Simulation summary

When TaIr4Ga3 in I4/mmm is calculated with PBEsol, the E_form is -0.49 eV per atom.

When Y5AlSi6O21 in C2 is calculated with PBEsol, the E_form is -3.23 eV per atom.

When Y3CBi in Cmmm, #65 is calculated with r2SCAN, the E_form is -0.71 eV per atom.

We ran r2SCAN on Zn2NiO4 in P4122 and found that its E_form is -1.34 eV per atom.

When Ba4Ta2S9 in C2/c, #15 is calculated with r2SCAN, the E_form is -1.90 eV per atom.

We ran r2SCAN on LaInTeO6 in P-31c, #163 and found that its E_form is -2.15 eV per atom.

We ran r2SCAN on Ga2C4H12Te2IBr in P1, #1 and found that its E_form is -0.32 eV per atom.

When Ru4Ir6Sb11Te9 in P1, #1 is calculated with r2SCAN+rVV10, the E_form is -0.38 eV per atom.

We ran r2SCAN on La3BeAlO7 in P6_3, #173 and found that its E_form is -3.48 eV per atom.

We ran r2SCAN+rVV10 on NaSnP in P6_3mc, #186 and found that its E_form is -0.36 eV per atom.

When InTiMo2O6 in Amm2, #38 is calculated with r2SCAN, the E_form is -2.12 eV per atom.

We ran r2SCAN on Ni3Pt5P3 in I4_1md, #109 and found that its E_form is -0.39 eV per atom.

When diselenium hexasulfide in Fddd, #70 is calculated with r2SCAN+rVV10, the E_form is 0.02 eV per atom.

We ran r2SCAN on barium titanium selenide in Cmc2_1, #36 and found that its E_form is -1.76 eV per atom.

When YBi2Te4 in R-3m, #166 is calculated with r2SCAN+rVV10, the E_form is -0.63 eV per atom.

When zirconium disulphide in Fd-3m, #227 is calculated with r2SCAN+rVV10, the E_form is -1.79 eV per atom. Measurements on ZrS2 (P-3m1) find a formation enthalpy of -135.3 kcal/mol (298 K).

We ran BEEF-vdW on Pt3InSn5 in Imm2, #44 and found that its E_form is -0.42 eV per atom.

When Cs2Ba4Sc20Hf2Ge6N17 in I4/mmm, #139 is calculated with r2SCAN, the E_form is -1.60 eV per atom.

When K4SnO in F-43m, #216 is calculated with r2SCAN, the E_form is -0.63 eV per atom.

We ran HSE06+D3 on K5SbTe in P6_3/mmc, #194 and found that its E_form is -0.76 eV per atom.

We ran r2SCAN on CaTh4(AsO4)6 in I-4m2, #119 and found that its E_form is -2.47 eV per atom.

We ran r2SCAN on Co7AsP3 in I4/mmm and found that its E_form is -0.37 eV per atom.

We ran PBEsol on La3NTe in Cmcm, #63 and found that its E_form is -1.20 eV per atom.

When CaYO2 in P4/nmm, #129 is calculated with r2SCAN, the E_form is -3.12 eV per atom.

When aluminium orthovanadate in R-3, #148 is calculated with r2SCAN+rVV10, the E_form is -2.78 eV per atom.

When Hf3HgB4Bi in P3m1, #156 is calculated with PBEsol, the E_form is -0.72 eV per atom.

When ZnPtTe4 in P2/m, #10 is calculated with r2SCAN+D4, the E_form is -0.28 eV per atom.

We ran r2SCAN+rVV10 on copper aluminium ditelluride in P-4m2, #115 and found that its E_form is -0.39 eV per atom.

We ran r2SCAN on Lu2HfN3 in P-3m1, #164 and found that its E_form is -2.05 eV per atom.

We ran r2SCANh on CdP2 in Pna21 and found that its E_form is -0.22 eV per atom.

We ran vdW-DF-cx on LiSmSi in Pnma, #62 and found that its E_form is -0.57 eV per atom.

We ran r2SCAN+rVV10 on RbTaNb2O8 in Cmcm, #63 and found that its E_form is -2.93 eV per atom.